Computed values

When rhombohedral LiNaPb₂Cl₆ (space group R3) (R3 configuration, 38% heteroatomic pairs) is calculated with PET-OMAD-S (machine-learned potential), the enthalpy of formation is -1.42 eV per atom. We ran r²SCAN on tetragonal Hf₄CrCN₄ (space group I4mm) and found that its electronic density of states near the Fermi level (within about 0.2 eV) is 0.240 states/eV per atom, its spin polarization near the Fermi level is 10.59 % and its maximum site-projected spin moment is 3.155 Bohr magnetons. We ran r²SCAN+D3(BJ) on hexagonal WMo₂Se₆ (space group P6̄m2) (-3% equibiaxial strain in (0001)) and found that its electron band mass is 0.49 m₀. We ran PET-MAD-S 1.6 (machine-learned potential) on trigonal Sr₂CN₂F₂ (space group P3̄m1) and found that its enthalpy of formation is -2.42 eV per atom. We ran HSE06+BSE on monoclinic KSc₂NbO₆ (space group C2/m) and found that its binding energy of the lowest Q = 0 exciton is 0.711 eV, its energy of the lowest optically active exciton is 4.205 eV and its index of refraction n at a wavelength of 589 nm accounting for electron-hole attraction is 2.188. When C28H14O6 (space group P21/c) is calculated with r²SCAN, the electron band mass is 2.67 m₀. We ran GGA-PBEsol on orthorhombic Cu₂GeS₃ (copper germanium sulfide) (space group Imm2) and found that its electronic density of states near the Fermi level (within about 0.2 eV) is 0.101 states/eV per atom. We ran B3LYP on B3AlSb4 (space group Amm2) (remark: doubtful) and found that its calculated band-gap energy is 1.29 eV.